DFT results

With RPBE on r2SCAN geometries, we obtain for dissolved Rh in Ru2Al3 in I4/mmm (rich limits set by the pure elements or spontaneous vacancies, ignoring other compounds) (remark: the same calculation in r2SCAN missed its lab check; this route is in doubt) an activation energy for Ru-vacancy-mediated diffusion at equilibrium under Ru-rich conditions, referenced to the most stable site of 5.25 eV, a Q (V_Al mechanism, equilibrium, Ru-rich, from the most stable site) of 3.71 eV, a Q (V_Ru mechanism, equilibrium, Al-rich, from the most stable site) of 3.57 eV and an activation energy for Al-vacancy-mediated diffusion at equilibrium under Al-rich conditions, referenced to the most stable site of 7.64 eV.
With optB86b-vdW on r2SCAN geometries, we obtain for scandium impurity atoms dissolved in TiRu in Pm3̄m, No. 221 (chemical potentials bounded by the elemental phases or spontaneous vacancy formation, competing compounds not considered) (remark: the same calculation in r2SCAN missed its lab check; may not be converged with the cell's size; this route is in doubt) an activation energy for Ru-vacancy-mediated diffusion at equilibrium under Ru-rich conditions, referenced to the most stable site of 10.20 eV and a Q (V_Ru mechanism, equilibrium, Ti-rich, from the most stable site) of 5.61 eV.